- theta-Al2O3 (C2/m), interstitial H next to interstitial H, in its lowest form at each charge: HSE06 (remark: the pair may not be bound; not checked against measurements) shift of the defect formation energy on -1.5% hydrostatic volume change, q = +2, Fermi level pinned at the valence band maximum 106 meV, shift of the defect formation energy on +1.5% hydrostatic volume change, q = +2, Fermi level pinned at the valence band maximum -106 meV, ΔE_form (-2% biaxial strain, (001) plane, q = +2, E_F at VBM) 310 meV, ΔE_form (+2% biaxial strain, (001) plane, q = +2, E_F at VBM) -263 meV, change in defect formation energy at -1% strain under uniaxial stress along [100], charge state +2, Fermi level at the VBM 62 meV, change in defect formation energy at +1% strain under uniaxial stress along [100], charge state +2, Fermi level at the VBM -60 meV
- C (Fd-3m), Sc on C's site, in its lowest form at each charge: HSE06 ΔE_f (q = 0) at a hydrostatic volume change ΔV/V_0 = -1.5% 570 meV, ΔE_f (q = 0) at a hydrostatic volume change ΔV/V_0 = +1.5% -561 meV, formation energy shift for q = 0 under -2% in-plane biaxial strain on (001), energetically preferred orientation 1252 meV, formation energy shift for q = 0 under +2% in-plane biaxial strain on (001), energetically preferred orientation -1439 meV, formation energy at -1% strain under [110] uniaxial stress relative to the unstrained crystal, charge state 0, energetically most favourable orientation 204 meV, formation energy at +1% strain under [110] uniaxial stress relative to the unstrained crystal, charge state 0, energetically most favourable orientation -486 meV
- 2H-aluminum nitride, C_N, lowest-energy configuration for each charge state: HSE06 (remark: not checked against measurements) shift of the defect formation energy on -1.5% hydrostatic volume change, q = +1, Fermi level pinned at the valence band maximum 94 meV, shift of the defect formation energy on +1.5% hydrostatic volume change, q = +1, Fermi level pinned at the valence band maximum -92 meV, ΔE_form (+2% biaxial strain, (001) plane, q = +1, E_F at VBM) -80 meV, formation energy at -1% strain under [100] uniaxial stress relative to the unstrained crystal, charge state +1, energetically most favourable orientation, Fermi level at the valence band maximum -36 meV, formation energy at +1% strain under [100] uniaxial stress relative to the unstrained crystal, charge state +1, energetically most favourable orientation, Fermi level at the valence band maximum -47 meV
- wurtzite gallium nitride, Hg_Ga, lowest-energy configuration for each charge state: HSE06 (remark: not checked against measurements) shift of the defect formation energy on -1.5% hydrostatic volume change, q = -1, Fermi level pinned at the valence band maximum 188 meV, shift of the defect formation energy on +1.5% hydrostatic volume change, q = -1, Fermi level pinned at the valence band maximum -184 meV, ΔE_form (-2% biaxial strain, (001) plane, q = -1, E_F at VBM) 287 meV, ΔE_form (+2% biaxial strain, (001) plane, q = -1, E_F at VBM) -445 meV, formation energy at -1% strain under [100] uniaxial stress relative to the unstrained crystal, charge state -1, energetically most favourable orientation, Fermi level at the valence band maximum 11 meV, formation energy at +1% strain under [100] uniaxial stress relative to the unstrained crystal, charge state -1, energetically most favourable orientation, Fermi level at the valence band maximum -90 meV
- HfO2 (Pca21), Al on Hf's site, in its lowest form at each charge: HSE06 (remark: not checked against measurements) shift of the defect formation energy on -1.5% hydrostatic volume change, q = -1, Fermi level pinned at the valence band maximum -53 meV, shift of the defect formation energy on +1.5% hydrostatic volume change, q = -1, Fermi level pinned at the valence band maximum 37 meV, ΔE_form (+2% biaxial strain, (001) plane, q = -1, E_F at VBM) -7 meV, change in defect formation energy at -1% strain under uniaxial stress along [100], charge state -1, Fermi level at the VBM -6 meV, change in defect formation energy at +1% strain under uniaxial stress along [100], charge state -1, Fermi level at the VBM -13 meV
- diamond cubic silicon, Niᵢ, lowest-energy configuration for each charge state: HSE06 ΔE_f (q = 0) at a hydrostatic volume change ΔV/V_0 = -1.5% 43 meV, ΔE_f (q = 0) at a hydrostatic volume change ΔV/V_0 = +1.5% -43 meV, formation energy shift for q = 0 under -2% in-plane biaxial strain on (001), energetically preferred orientation 69 meV, formation energy shift for q = 0 under +2% in-plane biaxial strain on (001), energetically preferred orientation -72 meV, formation energy at -1% strain under [110] uniaxial stress relative to the unstrained crystal, charge state 0, energetically most favourable orientation 12 meV, formation energy at +1% strain under [110] uniaxial stress relative to the unstrained crystal, charge state 0, energetically most favourable orientation -24 meV
- beta-silicon nitride (P6₃/m), Taᵢ, lowest-energy configuration for each charge state: HSE06 (remark: the supercell may bias an open shell's anisotropy; not checked against measurements) shift of the defect formation energy on -1.5% hydrostatic volume change, q = +2, Fermi level pinned at the valence band maximum 92 meV, shift of the defect formation energy on +1.5% hydrostatic volume change, q = +2, Fermi level pinned at the valence band maximum -88 meV, ΔE_form (-2% biaxial strain, (001) plane, q = +2, E_F at VBM) 270 meV, ΔE_form (+2% biaxial strain, (001) plane, q = +2, E_F at VBM) -197 meV, formation energy at -1% strain under [100] uniaxial stress relative to the unstrained crystal, charge state +2, energetically most favourable orientation, Fermi level at the valence band maximum 49 meV, formation energy at +1% strain under [100] uniaxial stress relative to the unstrained crystal, charge state +2, energetically most favourable orientation, Fermi level at the valence band maximum -20 meV
- IGZO (P2/m), Li_Zn-F_O complex, ordered-cation model, ground-state structure for each q: HSE06 (remark: not checked against measurements) ΔE_f (q = 0) at a hydrostatic volume change ΔV/V_0 = -1.5% -32 meV, ΔE_f (q = 0) at a hydrostatic volume change ΔV/V_0 = +1.5% 19 meV, formation enthalpy change of the defect in charge state 0 with -2% equibiaxial strain in the (001) plane 58 meV, formation enthalpy change of the defect in charge state 0 with +2% equibiaxial strain in the (001) plane -68 meV, ΔE^f (q = 0, σ ∥ [100], ε = -1%) 12 meV, ΔE^f (q = 0, σ ∥ [100], ε = +1%) -14 meV
- 3C-silicon carbide (F4̄3m), Be_Si, lowest-energy configuration for each charge state: HSE06 (remark: the spin is unsure; not checked against measurements) ΔE_f (q = 0) at a hydrostatic volume change ΔV/V_0 = -1.5% -4 meV, ΔE_f (q = 0) at a hydrostatic volume change ΔV/V_0 = +1.5% -4 meV, formation energy shift for q = 0 under -2% in-plane biaxial strain on (001), energetically preferred orientation -108 meV, formation energy shift for q = 0 under +2% in-plane biaxial strain on (001), energetically preferred orientation -87 meV, formation energy at -1% strain under [110] uniaxial stress relative to the unstrained crystal, charge state 0, energetically most favourable orientation -19 meV, formation energy at +1% strain under [110] uniaxial stress relative to the unstrained crystal, charge state 0, energetically most favourable orientation -32 meV
- beta-Ga2O3 (C2/m), vacancy of Ga, in its lowest form at each charge: HSE06 (remark: not checked against measurements) shift of the defect formation energy on -1.5% hydrostatic volume change, q = -3, Fermi level pinned at the valence band maximum 64 meV, shift of the defect formation energy on +1.5% hydrostatic volume change, q = -3, Fermi level pinned at the valence band maximum -82 meV, ΔE_form (-2% biaxial strain, (001) plane, q = -3, E_F at VBM) -136 meV, ΔE_form (+2% biaxial strain, (001) plane, q = -3, E_F at VBM) -344 meV, change in defect formation energy at -1% strain under uniaxial stress along [100], charge state -3, Fermi level at the VBM 74 meV, change in defect formation energy at +1% strain under uniaxial stress along [100], charge state -3, Fermi level at the VBM -91 meV
- rhombohedral LAO (R3̄c), Va_La, lowest-energy configuration for each charge state: HSE06 (remark: rough, as the host's stress is far from linear; not checked against measurements) shift of the defect formation energy on -1.5% hydrostatic volume change, q = -3, Fermi level pinned at the valence band maximum -3 meV, shift of the defect formation energy on +1.5% hydrostatic volume change, q = -3, Fermi level pinned at the valence band maximum -4 meV, ΔE_form (+2% biaxial strain, (001) plane, q = -3, E_F at VBM) -206 meV, formation energy at -1% strain under [100] uniaxial stress relative to the unstrained crystal, charge state -3, energetically most favourable orientation, Fermi level at the valence band maximum -245 meV, formation energy at +1% strain under [100] uniaxial stress relative to the unstrained crystal, charge state -3, energetically most favourable orientation, Fermi level at the valence band maximum -86 meV
- body-centered cubic tantalum, Fe_Ta: PBEsol (remark: this method missed its lab check) change in defect formation energy at -1.5% volumetric strain under hydrostatic deformation -154 meV, change in defect formation energy at +1.5% volumetric strain under hydrostatic deformation 148 meV, formation energy relative to the unstrained crystal at -2% biaxial strain in the (110) plane -224 meV, formation energy relative to the unstrained crystal at +2% biaxial strain in the (110) plane 158 meV, change in defect formation energy at -1% strain under uniaxial stress along [100] -27 meV, change in defect formation energy at +1% strain under uniaxial stress along [100] 26 meV
- wurtzite beryllium oxide (P6₃mc), Va_O-Va_O complex, lowest-energy configuration for each charge state: HSE06 (remark: not checked against measurements) ΔE_f (q = 0) at a hydrostatic volume change ΔV/V_0 = -1.5% -87 meV, ΔE_f (q = 0) at a hydrostatic volume change ΔV/V_0 = +1.5% 72 meV, formation enthalpy change of the defect in charge state 0 with -2% equibiaxial strain in the (001) plane -226 meV, formation enthalpy change of the defect in charge state 0 with +2% equibiaxial strain in the (001) plane 104 meV, formation energy at -1% strain under [100] uniaxial stress relative to the unstrained crystal, charge state 0, energetically most favourable orientation -36 meV, formation energy at +1% strain under [100] uniaxial stress relative to the unstrained crystal, charge state 0, energetically most favourable orientation 26 meV
- hexagonal germania, Al_Ge, lowest-energy configuration for each charge state: HSE06 (remark: not checked against measurements) shift of the defect formation energy on -1.5% hydrostatic volume change, q = -1, Fermi level pinned at the valence band maximum 16 meV, shift of the defect formation energy on +1.5% hydrostatic volume change, q = -1, Fermi level pinned at the valence band maximum -19 meV, ΔE_form (-2% biaxial strain, (001) plane, q = -1, E_F at VBM) 30 meV, ΔE_form (+2% biaxial strain, (001) plane, q = -1, E_F at VBM) -64 meV, formation energy at -1% strain under [100] uniaxial stress relative to the unstrained crystal, charge state -1, energetically most favourable orientation, Fermi level at the valence band maximum 3 meV, formation energy at +1% strain under [100] uniaxial stress relative to the unstrained crystal, charge state -1, energetically most favourable orientation, Fermi level at the valence band maximum -16 meV
- cubic Y2O3 (Ia-3), Si on Y's site next to interstitial H, in its lowest form at each charge: HSE06 (remark: not checked against measurements) shift of the defect formation energy on -1.5% hydrostatic volume change, q = +2, Fermi level pinned at the valence band maximum -126 meV, shift of the defect formation energy on +1.5% hydrostatic volume change, q = +2, Fermi level pinned at the valence band maximum 108 meV, formation energy shift for q = +2 at E_F = E_V under -2% in-plane biaxial strain on (001), energetically preferred orientation -205 meV, formation energy shift for q = +2 at E_F = E_V under +2% in-plane biaxial strain on (001), energetically preferred orientation 139 meV, formation energy at -1% strain under [110] uniaxial stress relative to the unstrained crystal, charge state +2, energetically most favourable orientation, Fermi level at the valence band maximum -58 meV, formation energy at +1% strain under [110] uniaxial stress relative to the unstrained crystal, charge state +2, energetically most favourable orientation, Fermi level at the valence band maximum 14 meV
- alpha-quartz silica (P3₂21), vanadium on the Si site, lowest-energy configuration for each charge state: HSE06 (remark: the supercell may bias an open shell's anisotropy; not checked against measurements) shift of the defect formation energy on -1.5% hydrostatic volume change, q = -1, Fermi level pinned at the valence band maximum 50 meV, shift of the defect formation energy on +1.5% hydrostatic volume change, q = -1, Fermi level pinned at the valence band maximum -51 meV, ΔE_form (-2% biaxial strain, (001) plane, q = -1, E_F at VBM) 133 meV, ΔE_form (+2% biaxial strain, (001) plane, q = -1, E_F at VBM) -151 meV, formation energy at -1% strain under [100] uniaxial stress relative to the unstrained crystal, charge state -1, energetically most favourable orientation, Fermi level at the valence band maximum 2 meV, formation energy at +1% strain under [100] uniaxial stress relative to the unstrained crystal, charge state -1, energetically most favourable orientation, Fermi level at the valence band maximum -63 meV